Computed values

- Cu3Ga4Se8 (space group P1): r2SCAN+rVV10 net spin moment 0.0 Bohr magnetons per atom
- SrLaAlSiO6 (space group F-43m): DFT-r2SCAN crystal density 6.05 g cm⁻³, signed distance to the hull of all other phases (positive above) 108 meV/atom, cohesive energy (E_coh) 6.44 eV/atom
- FeB2 (space group Pnma): DFT-r2SCAN ΔE_f -0.1 eV/atom
- Tl4V2O7 (space group P-3m1): DFT-HSE06 calculated E_g 3.2 eV
- Zn2InGaAl2Sn2N8 (space group Pc): r2SCAN+rVV10 ΔE_f -0.6 eV/atom
- Rb2Bi2Hf3S10 (space group P42/m): r2SCAN+rVV10 cell volume per atom 30 Å^3/atom
- WSi (space group Pnma): DFT-r2SCAN crystal density 11.73 g cm⁻³, signed distance to the hull of all other phases (positive above) 114 meV/atom, cohesive energy (E_coh) 6.44 eV/atom, D(E_F) 0.23 per eV per atom
- Ba3(BO3)2 (space group R-3c): DFT-r2SCAN hydrogenic donor binding energy 93.3 meV, donor Bohr radius 7.6 angstrom, static dielectric constant for point-charge screening 11.0
- SrAcS2(10-14) (space group R-3m): DFT-r2SCAN surface energy per unit area 0.6 J/m^2
- Ba7CuAl17Se32 (space group P1): DFT-HSE06 calculated energy gap including spin-orbit interaction 2.78 eV
- Cs2Mo6Se3S3 (space group P-6): r2SCAN+rVV10 net spin moment 0.0 Bohr magnetons per atom
- La11Rh4In9(120) (space group Cmmm): DFT-r2SCAN surface energy per unit area 0.9 J/m^2